Crystal & Space group & System & Method & Remark & Result \\
\hline
Ta₂NbW₂Mo₄ intermetallic & C2/m & (100) facet, 12.8 Å thick film & GGA-PBEsol & - & theoretical band gap 0.00 eV \\
Nb₄Mo₃Ir intermetallic & Pmmm & - & MS1 & - & theoretical band gap 0.00 eV \\
PtTa₂S₄Se₂ & C2/m & - & DFT-LDA & - & energy of formation -1.01 eV per atom \\
ordered AlP₀.₄Sb₀.₆ & Imm2 & P_Sb× center (site 1 of 2), supercell of 30 atoms & PBEsol+D3(BJ) & - & theoretical widest gap near the Fermi level 0.506 eV; theoretical gap between filled and empty levels 0.506 eV \\
RhCoCuAl3 & Amm2 & - & r²SCAN & - & density of states within about 0.2 eV of the Fermi level 0.496 states/eV per atom \\
Ti₄Nb₄Si₅Ge₃ & Pm & As_Si center (site 3 of 5), sublattice concentration 1/10 & GGA-PBEsol & - & substitution energy 0.15 eV \\
Mn₄AuC₂As & P6̄m2 & (112̄0) facet, 5.9 Å thick film & r2SCAN+rVV10 & - & net moment 1.54 μB per atom \\
silver mercury indium sulfide (AgHg₂InS₄) & Cm & (010) facet, 4.1 Å thick film & HSE & - & theoretical smallest direct gap 2.876 eV \\
LaAuGaAl₂ intermetallic & - & film, in (100) orientation,, approximately 9 Å in thickness, {100}-oriented with respect to the parent tetragonal axes & GGA-PBEsol & - & density of states within about 0.2 eV of the Fermi level 0.611 states/eV per atom \\
cesium tin gallium fluoride (CsSnGaF₆) & P1 & V_F× center (site 6 of 6), 27-atom supercell, elemental reference states & HSE & doubtful: it includes the strain energy of another functional's geometry & defect formation energy 5.36 eV \\
WMo₂S₅Te & Cm & - & HSE12s & - & theoretical band gap 1.28 eV \\
uranium tungsten carbide (UWC₂) & Pnma & (010) facet, 8.0 Å thick film & HSE & - & theoretical band gap 0.00 eV \\
Ag₃VS₃Se & R3m & - & HSE & - & lattice constant a 8.755 Å; lattice constant c 10.27 Å \\
Mg₃Y₄Bi intermetallic & R3̄m & (101̄0) facet, 7.7 Å thick film & HSE & doubtful: it includes the strain energy of another functional's geometry & surface energy 1.01 J/m² \\
strontium iron cobalt oxide (Sr₃Fe₂CoO₉) & P3̄m1 & Ta_Sr center (site 1 of 2), sublattice concentration 1/9 & HSE & doubtful: the cells may be in different spin or electronic states, so their differences needn't come from the stated change & substitution energy 0.05 eV \\
CmCdO₂ & P4/mmm & - & PBEsol+U & - & highest zone-centre vibration of the computed cell 271.9 cm⁻¹; largest spin moment on one atom 6.507 μB \\